Ca2NiSi3 (Fmmm, No. 69) / r2SCAN / volume-normalised absorption cross-section of a small spherical particle in water over 400–700 nm 15 μm²/μm³ / volume-normalised absorption cross-section of a small spherical particle in water over 700–1350 nm 7.3 μm²/μm³
Ba2AgAu4Ga3 (P-4m2) / r2SCAN / volume-normalised absorption cross-section of a small spherical particle in water over 400–700 nm 26 μm²/μm³ / volume-normalised absorption cross-section of a small spherical particle in water over 700–1350 nm 5.2 μm²/μm³
Ta2SnB (P63/mmc, No. 194) / r2SCAN / volume-normalised absorption cross-section of a small spherical particle in water over 400–700 nm 13 μm²/μm³ / volume-normalised absorption cross-section of a small spherical particle in water over 700–1350 nm 6.2 μm²/μm³
Y2Ni2B2CN (P4mm, No. 99) / r2SCAN / volume-normalised absorption cross-section of a small spherical particle in water over 400–700 nm 21 μm²/μm³ / volume-normalised absorption cross-section of a small spherical particle in water over 700–1350 nm 8.6 μm²/μm³
TbTiGe (I4/mmm) / r2SCAN / volume-normalised absorption cross-section of a small spherical particle in water over 400–700 nm 15 μm²/μm³ / volume-normalised absorption cross-section of a small spherical particle in water over 700–1350 nm 5.4 μm²/μm³
Cu2HgSnTeSe3 (Cm) / r²SCAN+rVV10 / volume-normalised absorption cross-section of a small spherical particle in water over 400–700 nm 10 μm²/μm³ / volume-normalised absorption cross-section of a small spherical particle in water over 700–1350 nm 4.7 μm²/μm³
NiRh2Te4 (Fd-3m) / r2SCAN / volume-normalised absorption cross-section of a small spherical particle in water over 400–700 nm 16 μm²/μm³ / volume-normalised absorption cross-section of a small spherical particle in water over 700–1350 nm 5.7 μm²/μm³
Ca2PtBi (P4/mmm, No. 123) / r²SCAN+rVV10 / volume-normalised absorption cross-section of a small spherical particle in water over 400–700 nm 35 μm²/μm³ / volume-normalised absorption cross-section of a small spherical particle in water over 700–1350 nm 2.3 μm²/μm³
PdSe2 (C2/m, No. 12) / r2SCAN / volume-normalised absorption cross-section of a small spherical particle in water over 400–700 nm 18 μm²/μm³ / volume-normalised absorption cross-section of a small spherical particle in water over 700–1350 nm 5.8 μm²/μm³
Ta2MnCo9 (P4/mmm, No. 123) / r2SCAN / volume-normalised absorption cross-section of a small spherical particle in water over 400–700 nm 9.0 μm²/μm³ / volume-normalised absorption cross-section of a small spherical particle in water over 700–1350 nm 3.5 μm²/μm³
NpFe (Fd-3m) / r2SCAN / volume-normalised absorption cross-section of a small spherical particle in water over 400–700 nm 8.9 μm²/μm³ / volume-normalised absorption cross-section of a small spherical particle in water over 700–1350 nm 2.4 μm²/μm³
Ta5Ga2As (Fmmm, No. 69) / r2SCAN / volume-normalised absorption cross-section of a small spherical particle in water over 400–700 nm 12 μm²/μm³ / volume-normalised absorption cross-section of a small spherical particle in water over 700–1350 nm 4.5 μm²/μm³
ordered ScAs0.8P0.2 (I4/m, No. 87) / r2SCAN / volume-normalised absorption cross-section of a small spherical particle in water over 400–700 nm 12 μm²/μm³ / volume-normalised absorption cross-section of a small spherical particle in water over 700–1350 nm 3.7 μm²/μm³
Ba4Bi3InO12 (Im-3m, No. 229) / r2SCAN / volume-normalised absorption cross-section of a small spherical particle in water over 400–700 nm 5.4 μm²/μm³ / volume-normalised absorption cross-section of a small spherical particle in water over 700–1350 nm 24 μm²/μm³
Y6CSe5 (C2/m, No. 12) / r2SCAN / volume-normalised absorption cross-section of a small spherical particle in water over 400–700 nm 20 μm²/μm³ / volume-normalised absorption cross-section of a small spherical particle in water over 700–1350 nm 19 μm²/μm³
Sr2Pt7GaP3 (I-4m2, No. 119) / r2SCAN / volume-normalised absorption cross-section of a small spherical particle in water over 400–700 nm 18 μm²/μm³ / volume-normalised absorption cross-section of a small spherical particle in water over 700–1350 nm 4.7 μm²/μm³
YMg2Ga6 (P6/mmm) / r2SCAN / volume-normalised absorption cross-section of a small spherical particle in water over 400–700 nm 9.8 μm²/μm³ / volume-normalised absorption cross-section of a small spherical particle in water over 700–1350 nm 3.2 μm²/μm³
Nb2Ir2In (P4/mbm, No. 127) / r2SCAN / volume-normalised absorption cross-section of a small spherical particle in water over 400–700 nm 9.2 μm²/μm³ / volume-normalised absorption cross-section of a small spherical particle in water over 700–1350 nm 3.4 μm²/μm³
LaCu2Zn5 (Immm, No. 71) / r2SCAN / volume-normalised absorption cross-section of a small spherical particle in water over 400–700 nm 21 μm²/μm³ / volume-normalised absorption cross-section of a small spherical particle in water over 700–1350 nm 3.1 μm²/μm³
gamma-TiH (P42/mmc, No. 131) / r2SCAN / volume-normalised absorption cross-section of a small spherical particle in water over 400–700 nm 14 μm²/μm³ / volume-normalised absorption cross-section of a small spherical particle in water over 700–1350 nm 5.6 μm²/μm³
Co5PdPt2 (I4/mmm) / r2SCAN / volume-normalised absorption cross-section of a small spherical particle in water over 400–700 nm 12 μm²/μm³ / volume-normalised absorption cross-section of a small spherical particle in water over 700–1350 nm 3.9 μm²/μm³
Sc2MgAu4Al (R-3m, No. 166) / r2SCAN / volume-normalised absorption cross-section of a small spherical particle in water over 400–700 nm 26 μm²/μm³ / volume-normalised absorption cross-section of a small spherical particle in water over 700–1350 nm 3.6 μm²/μm³
AgZn6Ga8 (R-3, No. 148) / r2SCAN / volume-normalised absorption cross-section of a small spherical particle in water over 400–700 nm 5.3 μm²/μm³ / volume-normalised absorption cross-section of a small spherical particle in water over 700–1350 nm 1.8 μm²/μm³
NaSr3Mg8 (R3m) / r2SCAN / volume-normalised absorption cross-section of a small spherical particle in water over 400–700 nm 32 μm²/μm³ / volume-normalised absorption cross-section of a small spherical particle in water over 700–1350 nm 3.4 μm²/μm³
BaRh2Zn3 (P6/mmm) / r2SCAN / volume-normalised absorption cross-section of a small spherical particle in water over 400–700 nm 17 μm²/μm³ / volume-normalised absorption cross-section of a small spherical particle in water over 700–1350 nm 6.8 μm²/μm³
Mg2MnNi2 (Immm, No. 71) / r2SCAN / volume-normalised absorption cross-section of a small spherical particle in water over 400–700 nm 18 μm²/μm³ / volume-normalised absorption cross-section of a small spherical particle in water over 700–1350 nm 5.3 μm²/μm³
Ni2RhZn2 (C2/m, No. 12) / r2SCAN / volume-normalised absorption cross-section of a small spherical particle in water over 400–700 nm 17 μm²/μm³ / volume-normalised absorption cross-section of a small spherical particle in water over 700–1350 nm 4.0 μm²/μm³
Y3Ir2 (P-3m1) / r2SCAN / volume-normalised absorption cross-section of a small spherical particle in water over 400–700 nm 16 μm²/μm³ / volume-normalised absorption cross-section of a small spherical particle in water over 700–1350 nm 8.1 μm²/μm³
Ni2AuSn4 (R-3m, No. 166) / r2SCAN / volume-normalised absorption cross-section of a small spherical particle in water over 400–700 nm 12 μm²/μm³ / volume-normalised absorption cross-section of a small spherical particle in water over 700–1350 nm 4.3 μm²/μm³
tetragonal PdBi2 / r²SCAN+rVV10 / volume-normalised absorption cross-section of a small spherical particle in water over 400–700 nm 12 μm²/μm³ / volume-normalised absorption cross-section of a small spherical particle in water over 700–1350 nm 5.2 μm²/μm³
Zn4Ga (C2/m) / r2SCAN / volume-normalised absorption cross-section of a small spherical particle in water over 400–700 nm 5.7 μm²/μm³ / volume-normalised absorption cross-section of a small spherical particle in water over 700–1350 nm 2.5 μm²/μm³
Y3RhPt2Sn3 (P-62m, No. 189) / r2SCAN / volume-normalised absorption cross-section of a small spherical particle in water over 400–700 nm 12 μm²/μm³ / volume-normalised absorption cross-section of a small spherical particle in water over 700–1350 nm 4.5 μm²/μm³